bare Ru(0001) slab, reaction RuCp2 → C10H9Ru* + H* (by C-H scission; RuCp2 = bis(cyclopentadienyl)ruthenium) at a full inhibitor layer of aniline (bound by aniline → C6H6N* + ½ H2; 1.9 per nm²), 1.57 nm² cell
functional: r2SCAN+rVV10
reacting C–H bond distance at the saddle point: 1.45 angstrom
reacting H–Ru bond distance at the saddle point: 1.68 angstrom
reacting C–Ru bond distance at the saddle point: 2.13 angstrom